## Pd<sub>2</sub>NiH<sub>2</sub> (space group I4/mmm, #139)
a learned potential, on a structure that the potential relaxed and DFT didn't results
MLIP-relaxed volume (no DFT relaxation): 9.30 A^3/atom
ΔE<sub>f</sub> with both energy and relaxation from an ML potential instead of DFT: 0.038 eV per atom
energy relative to competing phases from a machine-learning potential, on a geometry optimized with the potential but not with DFT: 99 meV per atom

## SrNaN (space group P4/nmm, #129)
DFT-r2SCAN results
calculated E<sub>g</sub>: 1.31 eV

## RbNa2ScF6 (space group P31c)
DFT-r2SCAN results
net magnetization: 0.00 μB per atom

## CdMgSiS<sub>4</sub> (space group I-4, #82)
HSEsol results
V/N: 22.2 A^3/atom